First-principles data

N diffusion toward the bulk at the Al-terminated Al3Ta(110) surface, N areal density 1.4 nm⁻², from the energetically preferred site in the top 2.15 Å to that 2.15–5 Å below the surface; rev-vdW-DF2 (remark: not checked against measurements); overall barrier (without zero-point energy) 1.26 eV; zero-point correction to the barrier -0.01 eV; rate prefactor (300 °C) 4.9e+12 s⁻¹
inward migration of fluorine at the Si/Ti-terminated (210) surface of TiSi, axes b < c < a, 1.0 F atoms/nm², from its most stable site up to 2.15 Å deep to that 2.15 to 4.3 Å deep; RPBE on rescaled rev-vdW-DF2 geometries (remark: not checked against measurements; a host atom moved far off its site; the saddle leads to a state with a displaced host atom); overall barrier (without zero-point energy) 1.06 eV